Calculated properties

compound	space group	theory	remark	formation energy referenced to the Pm phases of CoNi₃Ge₂Si₂ and IrNi₃Ge₂Si₂ [meV atom⁻¹]
monoclinic CoIrNi₆Ge₄Si₄	Pm, monoclinic	LDA	doubtful: it includes the strain energy of another functional's geometry	0.629